Task: estimate the r2SCAN+rVV10 result for a surface Co atom (bonded to 7 Si, and to 2 C of the adsorbate; 0.6 Å below the adsorbate-free surface's top heavy atom) beside intact adsorbed C2H2 on CoSi₂(111) (bare, Si-Co-Si termination) (coverage 0.91 per nm²).
Answer: smallest bond length d(Co–Si) 2.26 Å, d_max(Co–Si) 2.41 Å and Co–C bond length to the adsorbate 2.08 Å